Calculated properties

With RPBE on rescaled rev-vdW-DF2 geometries, we obtain for Br substituting for one Si atom at a depth of 1.5 Å in Si-terminated IrSi(011) (b < a < c setting) (remark: the same calculation in rev-vdW-DF2 missed its lab check on pure metals; metastable, as the impurity lies over 1 eV lower away from the site) a Br_Si defect formation energy with chemical potentials fixed by gas-phase HBr minus ½ H2 for Br and the elemental solid for Si of 4.48 eV.
Calculations on Ag in place of one Ru atom 0.2 Å below the Ru/Si-terminated CsCl-type RuSi(110) surface with rev-vdW-DF2 (remark: this method missed its lab check on pure metals) yield a ΔE_sub (Ag from Ag(s), Ru to Ru(s)) of 1.03 eV.
Calculations on C in place of one Ni atom 0.5 Å below the Ni/Si-terminated NiSi(111) surface (axes b < a < c, C relaxes off the site) with BEEF-vdW on rescaled rev-vdW-DF2 geometries (remark: the same calculation in rev-vdW-DF2 missed its lab check on pure metals) yield a substitutional formation energy (C from CH4(g) − 2 H2(g), Ni to ferromagnetic solid Ni) of 3.18 eV and an E_seg (vs. equivalent site 4.0 Å deep, negative when this site is preferred) of -0.97 eV.
Calculations on Si in place of one Rh atom 5.2 Å below the Rh(110) surface with rev-vdW-DF2 (remark: this method missed its lab check on pure metals) yield a ΔE_sub (Si from Si(s), Rh to Rh(s)) of -1.32 eV.
With RPBE on rescaled rev-vdW-DF2 geometries, we obtain for the θ-CuAl2(001) slab with one P atom substituted at the Cu site 3.5 Å below its Al-terminated surface (remark: the same calculation in rev-vdW-DF2 missed its lab check on pure metals) a substitutional incorporation energy (P source: gaseous PH3 minus 3/2 H2, Cu sink: crystalline Cu) of 1.25 eV.
With rev-vdW-DF2, we obtain for a single Pt_Ir defect on a site 0.7 Å under the stepped (211) surface of Ir (remark: this method missed its lab check on pure metals) a ΔE_sub (Pt from Pt(s), Ir to Ir(s)) of -0.20 eV and an E_seg (vs. equivalent site 4.6 Å deep, negative when this site is preferred) of -0.46 eV.
With r²SCAN+rVV10 on rescaled rev-vdW-DF2 geometries, we obtain for O in place of one Co atom 4.3 Å below the Co/Si-terminated CoSi(100) surface (O relaxes off the site) (remark: the same calculation in rev-vdW-DF2 missed its lab check on pure metals; the slab may have a lower magnetic state; the clean slab may be magnetic) a ΔE_subst with H2O(g) → O + H2(g) as the O source and ferromagnetic Co(s) as the Co sink of 3.00 eV.
Calculations on one C atom filling a single Si vacancy in the uppermost plane of the Co/Si-terminated CoSi2 (110) facet (C displaced from the lattice site after relaxation) with RPBE on rescaled rev-vdW-DF2 geometries (remark: the same calculation in rev-vdW-DF2 missed its lab check on pure metals) yield a substitution energy of C for Si (C referenced to gas-phase CH4 minus 2 H2, Si to solid Si) of 3.64 eV and an E_seg (vs. equivalent site 3.8 Å deep, negative when this site is preferred) of -0.45 eV.
Calculations on substitutional Ta at the Rh site 2.3 Å below the Al/Rh-terminated RhAl(110) surface with BEEF-vdW on rescaled rev-vdW-DF2 geometries (remark: the same calculation in rev-vdW-DF2 missed its lab check on pure metals) yield a ΔE_sub (Ta from Ta(s), Rh to Rh(s)) of 2.68 eV and an E_seg (vs. equivalent site 4.3 Å deep, negative when this site is preferred) of -0.79 eV.
Calculations on Ni-terminated δ-Ni2Si(100) with W substituted for one first-layer Ni atom (b < a < c setting) with RPBE on rescaled rev-vdW-DF2 geometries (remark: the same calculation in rev-vdW-DF2 missed its lab check on pure metals; the clean slab may be magnetic; run without spin, though it may be magnetic) yield an E_f(W_Ni) vs. solid W and FM bulk Ni of 2.50 eV.
Calculations on Cu in place of one Ta atom in the top plane of the Ta(110) surface with rev-vdW-DF2 (remark: this method missed its lab check on pure metals) yield a ΔE_sub (Cu from Cu(s), Ta to Ta(s)) of 0.05 eV and an E_seg (vs. equivalent site 4.6 Å deep, negative when this site is preferred) of -0.57 eV.
With RPBE on rescaled rev-vdW-DF2 geometries, we obtain for substitutional Ru at the Ti site 4.0 Å below the Al-terminated Al3Ti(110) surface (remark: the same calculation in rev-vdW-DF2 missed its lab check on pure metals) a ΔE_sub (Ru from Ru(s), Ti to Ti(s)) of -0.17 eV.
With rev-vdW-DF2, we obtain for I substituting for one Si atom at a depth of 4.4 Å in Si-terminated C54 TiSi2(111) (cell edges a₀ < b₀ < c₀) (remark: this method missed its lab check on pure metals; the clean surface is partly reconstructed) an I_Si defect formation energy with chemical potentials fixed by gas-phase HI minus ½ H2 for I and the elemental solid for Si of 2.40 eV.
Calculations on substitutional Mg at the Sc site 2.6 Å below the Al/Sc-terminated Al3Sc(111) surface with RPBE on rescaled rev-vdW-DF2 geometries (remark: the same calculation in rev-vdW-DF2 missed its lab check on pure metals) yield a ΔE_sub (Mg from Mg(s), Sc to Sc(s)) of 1.67 eV and an E_seg (vs. equivalent site 4.9 Å deep, negative when this site is preferred) of -0.36 eV.
Calculations on substitutional F at a site 5.2 Å below the Mo(111) surface (F displaced from the lattice site after relaxation) with r²SCAN+rVV10 on rescaled rev-vdW-DF2 geometries (remark: the same calculation in rev-vdW-DF2 missed its lab check on pure metals) yield a F_Mo defect formation energy with chemical potentials fixed by gas-phase HF minus ½ H2 for F and the elemental solid for Mo of 3.85 eV.
With RPBE on r²SCAN geometries, we obtain for W substituted at the Ta position in non-crystalline Ta4N5 (site average) (remark: not checked against measurements; a learned potential made the glass) an E_sub (vs. bulk W and bulk Ta) of 1.61 eV.